First-principles data

* monoclinic Ga4InAs4Sb(010) slab (#8), 8.2-Å-thick slab: HISS valence band maximum below the vacuum level 5.49 eV
* orthorhombic Nb3VMo2Si2 (niobium vanadium molybdenum silicide) (#25): GGA-PBEsol longitudinal acoustic velocity (polycrystalline average) 6.880 km/s, S-wave velocity of the polycrystalline material 3.843 km/s, elastic Debye temperature θD 516.9 K
* FePt3Ni3 (R3m): r²SCAN formation energy -0.06 eV per atom
* monoclinic HfTaNiSi2 (hafnium tantalum nickel silicide) (#12), (010)-oriented surface, 7.6-Å-thick slab: HSE (remark: doubtful: it includes the strain energy of another functional's geometry) specific surface energy 2.60 J/m2
* rhombohedral Pb7Se6Te (#166), neutral V_Pb (site 3 of 4), 42-atom supercell: GGA-PBEsol calculated widest DOS gap near the Fermi level EF 0.448 eV, calculated energy gap between occupied and unoccupied states 0.000 eV
* double perovskite OsCuSr2O6: r2SCAN+D3(BJ)-ATM electronic density of states near the Fermi level (within about 0.2 eV) 0.330 states/eV per atom, spin polarisation of the electronic states near the Fermi level 69.42 %, maximum local spin moment 0.828 μB
* tetragonal ZnAgPS4 (#82): WC hole eff. mass (directional harmonic avg.) 0.767 m_e, isotropic shear modulus μ (Hill approximation) 14.71 GPa, polycrystalline Young's modulus (Hill) 39.06 GPa, c11 53.54 GPa, c12 21.46 GPa, c13 35.06 GPa
* Sc2NiAs (scandium nickel arsenide), (010)-oriented film, ~9 Å thick, indexed on the ordered crystal's axes, outermost Ni replaced by Pt: GGA-PBEsol vacuum work function 4.04 eV
* tetragonal LiBaBi intermetallic (#129), (100)-oriented surface, 14.9-Å-thick slab: GGA-PBEsol valence band maximum below the vacuum level 2.83 eV
* trigonal TiWP2 (titanium tungsten phosphide) (#164), (11-20)-oriented surface, 11.2-Å-thick slab: r2SCAN+SOC (remark: doubtful: it includes the strain energy of another functional's geometry) specific surface energy 1.88 J/m2
* tetragonal SrScIn intermetallic (#129): rMS-RPBEl (remark: doubtful: it includes the strain energy of another functional's geometry) formation energy -0.34 eV per atom
* orthorhombic MgCdZn3Te5 (magnesium cadmium zinc telluride) (#44), (100)-oriented surface, 8.8-Å-thick slab: GGA-PBEsol valence band maximum below the vacuum level 5.28 eV